Simulation summary

C40 TaSi<sub>2</sub> by GGA-PBE -> magnetic moment 0.00 Bohr magnetons per atom
K<sub>5</sub>NaS<sub>3</sub> [Amm2] by HSEsol -> calculated lowest direct bandgap 3.17 eV, theoretical density 2.10 g/cm^3, formation energy with respect to competing phases 27 meV/atom
Li4SnTeI4 [P4/nmm], no spin by r2SCAN+rVV10 -> formation energy -1.12 eV/atom
La<sub>7</sub>Se<sub>8</sub> [Fm-3m] by r²SCAN -> bulk modulus B 60 GPa
HgF<sub>2</sub> [P-6m2] by HSE -> calculated VBM–CBM gap 0.00 eV
GeTa<sub>4</sub>Te<sub>4</sub> [Ibam] by r2SCAN+rVV10 -> theoretical density 9.04 g/cm^3, formation energy with respect to competing phases 13 meV/atom, cohesive energy 5.69 eV/atom, DOS at E<sub>F</sub> 0.08 per eV per atom
Cs<sub>2</sub>NiF<sub>5</sub> [P4/mmm], bands: r2scan, kelvin: 600 by r2SCAN+DMFT on the frontier bands at 600 K, paramagnetic -> paramagnetic gap from DMFT on the frontier bands 6.3 eV, long-lived local moment along one axis from paramagnetic DMFT on the frontier bands 2.7 μB
Gd<sub>4</sub>NH<sub>4</sub> [P-3m1] by r²SCAN -> mean atomic volume 15.6 Å³/atom
Co<sub>4</sub>NiPt [P-6], transition: Curie by PBE linear response, Monte Carlo -> T<sub>C</sub> (linear response) 1499 K
Mg<sub>2</sub>AlTaO<sub>6</sub> [R3] by DD-RSH-CAM with spin-orbit coupling -> calculated minimum direct energy gap less the fundamental gap with the dielectric-dependent range-separated hybrid DD-RSH-CAM 0.01 eV
KBe<sub>2</sub>F<sub>5</sub> [I4<sub>1</sub>] by HSE -> calculated lowest direct bandgap 9.33 eV
Sc<sub>4</sub>CSb<sub>2</sub> [I4/mmm], no spin by r²SCAN -> bulk modulus B 83 GPa
MgZn2-type Mo<sub>2</sub>Ni<sub>3</sub>Si by GGA-PBE -> formation energy -0.34 eV/atom
Cs<sub>2</sub>HfTe<sub>6</sub> [R32] by r2SCAN+rVV10 -> magnetic moment 0.00 Bohr magnetons per atom
Fe<sub>2</sub>HfGe [Fm-3m] by r²SCAN -> maximum on-site magnetic moment 0.29 μB, magnetisation μ<sub>0M</sub> 0.00 T, energy of the lowest non-ferromagnetic order relative to the ferromagnetic state -158 meV per magnetic atom
La(OH)<sub>3</sub>·H<sub>2</sub>O [Pm] by r2SCAN+rVV10 -> mean atomic volume 9.1 Å³/atom
YRhTl5 [P4/mmm] by r²SCAN -> formation energy -0.20 eV/atom
NaCuZr<sub>2</sub>S<sub>5</sub> [C2/m] by r2SCAN+rVV10 -> theoretical density 3.82 g/cm^3, formation energy with respect to competing phases 20 meV/atom, cohesive energy 5.15 eV/atom
AcSiO2N [P21] by r²SCAN -> magnetic moment 0.00 Bohr magnetons per atom
RbAg(NO3)2 [C2] by HSE -> calculated VBM–CBM gap 3.98 eV
RhAsSe<sub>3</sub> [R-3] by HSE -> calculated VBM–CBM gap 0.18 eV
Lu<sub>2</sub>CI<sub>2</sub> [R-3m] by r2SCAN+rVV10 -> formation energy -1.04 eV/atom
ordered Cs<sub>0.5</sub>K<sub>0.5</sub>H [P6<sub>3</sub>/mmc] by r2SCAN+rVV10 -> theoretical density 2.78 g/cm^3, formation energy with respect to competing phases 15 meV/atom, cohesive energy 1.88 eV/atom
TaV2W2 [I4/mmm] by r²SCAN -> bulk modulus B 241 GPa
Ca<sub>3</sub>Ir<sub>3</sub>ZnGe<sub>4</sub> [R3m], no spin by r²SCAN -> mean atomic volume 20.0 Å³/atom
ZrNi<sub>5</sub> [P6/mmm] by GGA-PBE -> theoretical density 8.27 g/cm^3, formation energy with respect to competing phases 32 meV/atom, cohesive energy 5.30 eV/atom, DOS at E<sub>F</sub> 1.08 per eV per atom
Y<sub>5</sub>Ni<sub>4</sub> [Immm] by r²SCAN -> mean atomic volume 21.6 Å³/atom
CaCN<sub>2</sub> [R-3m] by r²SCAN -> modulus of rigidity (G) 19 GPa, elastic modulus (E) 53 GPa
Cs2RbAuGe4 [Pmn21] by HSE -> calculated lowest direct bandgap 1.47 eV
Rb<sub>2</sub>Si<sub>2</sub>O<sub>5</sub> [P2<sub>1</sub>/c] by r2SCAN+rVV10 -> bulk modulus B 30 GPa
Rb<sub>2</sub>CuP<sub>3</sub>S<sub>9</sub> [P1] by HSEsol -> formation energy -0.61 eV/atom
V<sub>6</sub>PdSi [Pm-3] by r²SCAN -> formation energy -0.30 eV/atom